orthorhombic disilicon dinitride oxide, Zn diffusing interstitially, q=0
functional: RPA+ on r2SCAN's orbitals
remark: this method missed its lab check
migration barrier (along [0 0 1]): 0.48 eV

orthorhombic Ba8IrPt2Au (110) surface (Cmmm, no. 65), Ba-terminated, with Ba and 2 Pt beneath
functional: DFT (r2SCAN)
work function: 2.10 eV